DFT results

compound; symmetry; system; functional; ionization potential [eV]
(010) Sr3SiCl2 surface; #71; film thickness 13.2 Å; r2SCAN+D3(BJ); 1.73
(101) GaAuSe2 surface; #121; film thickness 15.4 Å; r2SCAN; 6.10
(010) ZnHgSe2 surface; #8; film thickness 8.3 Å; r2SCAN; 5.77
(100) AlAg2F5 surface; #71; film thickness 9.2 Å; AM05; 6.09